First-principles data

crystal & symmetry & functional & a-axis lattice thermal conductivity at 300 K (r2SCAN, phonon BTE) [W/(m·K)] & phonon thermal conductivity along b at 300 K from r²SCAN Boltzmann transport calculations [W/(m·K)] & lattice thermal conductivity along the c axis at 300 K (BTE, r2SCAN) [W/(m·K)] & phonon mean free path at 50% cumulative lattice thermal conductivity at 300 K (BTE, r2SCAN) [nm] & average LTC at 300 K excluding isotope scattering, from r2SCAN Boltzmann transport calculations [W/(m·K)] & τ_4ph⁻¹/τ_tot⁻¹ for heat-carrying modes (r2SCAN-BTE, T = 300 K) [%] \\
\hline
monoclinic Ba2Cu2ThSe5 & C2/m & r²SCAN+rVV10 & 1.48 & 2.55 & 1.52 & 28.3 & 1.85 & 8.8 \\